Computed values

At the r2SCAN ΔSCF on r2SCAN+rVV10 geometries level, a Cl atom (bonded to Ge of the surface; accepting an H bond from O) of reacted Cl2 (split into Cl (on Ge) and Cl (with no bond to the surface)) on Ge(100)-(2×1) with one OH and one H coadsorbed on each dimer in a non-alternating arrangement along the row (coverage 0.78 per nm²) (remark: not checked against measurements; other products may be lower) shows a core-level Cl 2p3/2 binding-energy shift (relative to Cl bonded to Cl in gaseous Cl2) of -4.53 eV, an initial-state part of the Cl 2p3/2 shift (relative to Cl bonded to Cl in gaseous Cl2) of -1.71 eV and a final-state (screening) part of the Cl 2p3/2 shift (relative to Cl bonded to Cl in gaseous Cl2) of -2.82 eV.
At the RPBE//rev-vdW-DF2 level, the CHCOH* → CCOH* + H* step on a η2-CuAl(001) slab with Al/Cu termination, Miller indices referred to axes b < c < a (remark: not checked against measurements) shows a reaction energy (each species adsorbed separately) of 0.85 eV.
At the hybrid DFT (HSE06) level, a Bi-for-Ti substitution in tetragonal perovskite BaTiO3 (remark: the perfect host is probably unstable at 0 K; this method missed its lab check) shows a highest stable charge of 1 e and a lowest stable charge of -1 e.
According to harmonic transition-state theory on RPBE//rev-vdW-DF2, the dissociation of adsorbed SiH2I2 into adsorbed SiHI2 and H on Ni/Si-terminated NiSi(111) with 6.9 preadsorbed Cl atoms per nm² (1.16 nm² cell) (remark: the layer rearranges into a higher form than its reference, and a lower one may exist) has a log10 of the backward rate constant in s⁻¹ (300 °C, per site at unit coverages) of 8.9.
According to ωB97X-D3(BJ), SiBr3OCH3 + CH3OH → SiBr2(OCH3)2 + HBr (gas-phase protonolysis) has a Si-Br distance (reacting bond in the first reactant) of 2.19 Å, a Si-Br Mayer bond order (reacting bond in the first reactant) of 1.21, a Hirshfeld charge on the Si in the first reactant of 0.34 e, a H-O distance (reacting bond in the second reactant) of 0.96 Å and a H-O Mayer bond order (reacting bond in the second reactant) of 0.98.
At the r2SCAN+rVV10 on rev-vdW-DF2 geometries level, an ordered monolayer of the thiol C2H6S (R-SH → RS* + ½ H2, R = ethyl) on bare Ir(111) surface (3.93 molecules per nm², 1 per cell) (remark: not checked against measurements; a thicker slab probably binds a little more strongly) shows a reaction energy per molecule (from the uncoated surface and the gas, negative if favourable) of -1.97 eV.
According to G0W0@ωB97X-D3(BJ)//ωB97X-D3(BJ), gaseous WCl2(OH) (name: dichloro(hydroxo)tungsten) (remark: not checked against measurements) has a binding energy of occupied level 1 (counted from the highest, with levels of like energy grouped) of 8.3 eV, a binding energy of occupied level 2 (counted from the highest, with levels of like energy grouped) of 8.4 eV, a binding energy of occupied level 3 (counted from the highest, with levels of like energy grouped) of 9.4 eV, a binding energy of occupied level 4 (counted from the highest, with levels of like energy grouped) of 11.9 eV, a binding energy of occupied level 5 (counted from the highest, with levels of like energy grouped) of 12.1 eV and a binding energy of occupied level 6 (counted from the highest, with levels of like energy grouped) of 12.4 eV.
According to CCSD(T)//ωB97X-D3(BJ), the gas-phase dissociative electron attachment e⁻ + SiBr(NMe2)2 → Si(NMe2)2 + Br⁻ (remark: not checked against measurements) has a thermochemical threshold energy at 0 K of -1.11 eV.
At the DFT (r2SCAN) level, an O atom (bonded to 3 In and 1 Zn; 3.80 Å from the defect) at an O vacancy holding one H (charge +1; as H on metal; the missing O was bonded to 4 Zn; nearest metals Zn at 1.8 Å, Zn at 1.8 Å, Zn at 2.0 Å, Zn at 2.4 Å and Zn at 3.1 Å) in indium zinc oxide (amorphous, 1 In per 2 Zn) (remark: not checked against measurements; a learned potential made the glass; without the cell's charged background, about 0.2 eV higher per unit of positive charge; with the core hole its sign may differ) shows an initial-state O 1s binding-energy shift (relative to its element's mean in the defect-free film) of 0.01 eV and an initial-state O 1s binding-energy shift (relative to the same atom without the defect) of 0.02 eV.
According to PBEsol on r2SCAN+rVV10 geometries, a wurtzite-type Al0.67Sc0.33N(0001) capacitor with Ti-terminated TiN(111) electrodes at zero bias (8 cation planes thick, ordered alloy with zigzag chains of the rarer cation, rock-salt TiN strained to fit the film, abrupt single-domain model, with 1/3 H added for each outermost cation at its top interface, at the top electrode) (remark: the same calculation in r2SCAN+rVV10 missed its lab check; the electrode is strained by up to 5.6%; includes any change in the interface's bonding) has a change in the electron barrier on polarization switching (pointing away from the electrode minus toward it) of -0.65 eV.
At the rev-vdW-DF2 level, an ordered monolayer of the carboxylic acid C12H22O2 (R-COOH → RCOO* + ½ H2, R = undec-10-enyl) on bare Al(111) surface (3.63 molecules per nm², 1 per cell) (remark: this kind of calculation missed its lab check; such tilts were far too large) shows a tilt of the tails from the surface normal of 52 degrees.
At the HSE06 on r2SCAN geometries level, a Ga atom (bonded to 5 O; 3.91 Å from the defect) (the higher in coupling of 2 such) at an O vacancy holding two H (charge +2; as one H on metal and a hydroxyl; the missing O was bonded to 1 In and 2 Ga; nearest metals Ga at 1.9 Å, In at 2.1 Å, Ga at 2.5 Å, In at 3.1 Å and Ga at 3.5 Å) in amorphous InGaZnO_x (In/Ga/Zn molar ratio 2/3/1) (remark: such values missed their lab check; a learned potential made the glass) shows a quadrupole coupling C_Q of ⁷¹Ga of 19.0 MHz.